Calculated properties

Crystal; Symmetry; Theory; Remark; Result
Au3Rh2; No. 139; r²SCAN; doubtful: two programs disagree under PBEsol; total magnetic moment per atom 0.39 μ_B/atom
InGa2B2As5; R3m; PBEsol; without LO-TO splitting; top zone-centre optical mode 622 1/cm